DFT results

zinc-blende GaAs in F-43m, Si on As's site next to a vacancy of As, charge +2, atom: As with 4 Ga at 2.39 to 2.50 Å, 4.0 Å from the defect by DFT-r2SCAN => ground-state Bader charge of As -0.66 e, As Bader charge variation ΔQ with respect to the perfect lattice 0.01 e